monoclinic Y3Ga4Si2 (yttrium gallium silicide) (C2/m) was studied in DFT (r2SCAN) (remark: metallic, and in good metals electrons carry most of the heat), where its ratio of bulk to shear moduli (K/G) equals 1.38, its longitudinal sound velocity vL equals 5.65 km/s, its vt equals 3.43 km/s, its Debye sound velocity vD equals 3.79 km/s, its Debye temperature equals 416 K and its κL,min equals 0.95 W/m·K. Within DFT (r2SCAN), monoclinic BaSr2B2O6 (C2/m) is found to have a principal component of the electric field gradient at the barium site of -26.3 ×10²¹ V/m², a Ba quadrupolar asymmetry parameter ηQ of 0.46, a magnitude of the Ba quadrupole coupling constant of 150 MHz, a highest NQR transition frequency for Ba of 77.7 MHz, a principal component of the electric field gradient at the strontium site of 6.29 ×10²¹ V/m² and a Sr quadrupolar asymmetry parameter ηQ of 0.02. dhcp Pr was studied in DFT (r2SCAN), where its hyperbolic spectral bandwidth Δ(ħω) equals 0.00 eV and its average interband ε₂ between 800 and 2500 nm equals 43. Within r2SCAN+rVV10, Hg2Cd2ZnSe5 (I-4m2) is found to have a Hg 5d PDOS per atom integrated over occupied states of 10, an occupied Hg 5d band centre relative to the VBM of -6.52 eV, a Cd 4d PDOS per atom integrated over occupied states of 10, an occupied Cd 4d band centre relative to the VBM of -8.18 eV, a Zn 3d PDOS per atom integrated over occupied states of 10 and an occupied Zn 3d band centre relative to the VBM of -6.64 eV.